Calculated properties

With DFT-r2SCAN, we obtain for triclinic Ba8Pd8O23 (P-1) a crystal density of 6.42 g cm⁻³, a signed distance to the hull of all other phases (positive above) of 32 meV atom⁻¹ and a cohesive energy Ec of 4.58 eV/atom.

With DFT-HSE06, we obtain for calcite-type GaBO3 a calculated VBM–CBM gap of 6.2 eV.

With DFT-r2SCAN, we obtain for triclinic MoSb2S (P-1) a magnetization M of 0.0 Bohr magnetons per atom.

With r2SCAN with independent particles and HSE06's gap, we obtain for Ba2LuSi2O2S4F3 (P4/mmm) (gap: HSE06, wavelength: 589, thickness: 500) an α at λ = 589 nm of 0.00 per μm, a theoretical maximum solar cell efficiency for a film 500 nm thick of 0.0 %, an electronic contribution to the relative permittivity at the independent-particle level of 3.32 and a νd of 30.3.

Calculations on a cubic Co2BeSi(210) slab (Fm-3m) with DFT-r2SCAN yield a work function Φ of 4.6 eV.

With r2SCAN+rVV10, we obtain for orthorhombic Sr3Pd (Pnma) a magnetization M of 0.0 Bohr magnetons per atom.

Calculations on orthorhombic KBaSrYTi4O12 (Imm2) with DFT-r2SCAN yield a self-trapped electron level depth of 0.54 eV, an electron self-trapping energy of 0.08 eV and a depth of the self-trapped electron level on Ti of 0.54 eV.

Calculations on a cubic NaCaSb(110) slab (F-43m) with r2SCAN+rVV10 yield an IE (semilocal DFT) of 4.32 eV and a χ (semilocal DFT) of 2.44 eV.

Calculations on the (110) surface of K2MgAu9 (Pmmm) with RPBE (remark: on the KAu side of (110), next to Au and K, at a higher saddle than the lowest, with the bond at 1.45 Å) yield a DFT-RPBE transition state energy for dissociative chemisorption of O2 of -0.63 eV.

With HSE06+D3, we obtain for orthorhombic Ba3Ag(PF6)8 (Amm2) a volume per atom of 14 Å^3/atom.

Calculations on cubic Sc3Ni6Si2 (Im-3m) with DFT-r2SCAN yield a crystal density of 6.04 g cm⁻³, a signed distance to the hull of all other phases (positive above) of 16 meV atom⁻¹, a cohesive energy Ec of 5.19 eV/atom and a density of states at the Fermi energy of 0.38 per eV per atom.

With DFT-r2SCAN, we obtain for hexagonal ordered Ba0.5Sr0.5As (P-62m) a shear modulus of 22 GPa and a Young's modulus of 56 GPa.

With the study of adsorption in HSE06+D4 (starting from r2SCAN's structures), we obtain for a rhombohedral LaAlO3(10-14) slab (slab: large) an OH adsorption energy (HSE06+D4) of 1.10 eV.

Calculations on cubic BaTaO3 (Pn-3) with DFT-r2SCAN yield a volume per atom of 15 Å^3/atom.

With r2SCAN+rVV10, we obtain for a monoclinic Cs3Li2CuSeS2(100) slab (P2_1/m) a χ (semilocal DFT) of 0.04 eV and an IE (semilocal DFT) of 2.37 eV.

With r2SCAN+rVV10, we obtain for cubic LiRhZnSn (F-43m) a shear modulus of 37 GPa and a Young's modulus of 101 GPa.

With DFT-r2SCAN, we obtain for a tetragonal CuHg2GaS4(103) slab (I-4) a γ_surf of 0.4 J/m^2.

Calculations on Ba2YCu2Si2 (R-3m) with r2SCAN+rVV10 yield a crystal density of 4.66 g cm⁻³, a signed distance to the hull of all other phases (positive above) of 28 meV atom⁻¹, a cohesive energy Ec of 4.30 eV/atom and a density of states at the Fermi energy of 0.32 per eV per atom.

Calculations on an orthorhombic ThAuH(041) slab (Cmcm) with DFT-r2SCAN yield a γ_surf of 1.2 J/m^2.

Calculations on trigonal Na15LiRh8F48 (P3) with DFT-r2SCAN yield a crystal density of 3.72 g cm⁻³, a signed distance to the hull of all other phases (positive above) of 21 meV atom⁻¹ and a cohesive energy Ec of 3.80 eV/atom.

With DFT-r2SCAN, we obtain for trigonal WNi6Sb (P-3m1) a formation energy of 0.0 eV/atom.

Calculations on CaZn3Ti4O12 (Im-3) with DFT-HSE06 yield a calculated min. direct gap of 3.62 eV.

Calculations on a cubic ZrMnZn4(210) slab (F-43m) with DFT-r2SCAN yield a γ_surf of 1.4 J/m^2.

With DFT-r2SCAN, we obtain for monoclinic RbCuS4 (C2/c) a calculated VBM–CBM gap of 1.3 eV.

Calculations on rhombohedral Ni2PtCu2Al5 (R-3m) with DFT-r2SCAN yield a crystal density of 7.49 g cm⁻³, a signed distance to the hull of all other phases (positive above) of 45 meV atom⁻¹, a cohesive energy Ec of 4.67 eV/atom and a density of states at the Fermi energy of 0.25 per eV per atom.

Calculations on monoclinic FeAlO3 (C2/m) with r2SCAN+U, with faces that a learned potential relaxed and DFT didn't yield a formation energy of a 5 nm nanoparticle from MLIP-relaxed slabs (no DFT relaxation) of -2.396 eV/atom.

With DFT-r2SCAN, we obtain for an orthorhombic ZrTa2N4(023) slab (Cmcm) a γ_surf of 1.5 J/m^2.

Calculations on tetragonal Ba2LaReO6 (I4/m) with DFT-r2SCAN yield a magnetization M of 0.0 Bohr magnetons per atom.

Calculations on rhombohedral Sr3Ca3CuNi4O15 (R3) with DFT-r2SCAN yield a shear modulus of 53 GPa and a Young's modulus of 138 GPa.

Experiment gives SrTa2O6 (phase not stated) a band gap of 4.4 eV (powder). Calculations on rhombohedral SrTa2O6 (R32) with DFT-HSE06 yield a calculated VBM–CBM gap of 3.6 eV.

Calculations on Tl2MgTe2 (Ibam) with r2SCAN+rVV10 yield a crystal density of 6.65 g cm⁻³, a signed distance to the hull of all other phases (positive above) of 49 meV atom⁻¹ and a cohesive energy Ec of 2.87 eV/atom.

With r2SCAN+rVV10, we obtain for an orthorhombic SnS2(100) slab (Pnma) (remark: may be polar) a γ_surf of 0.6 J/m^2.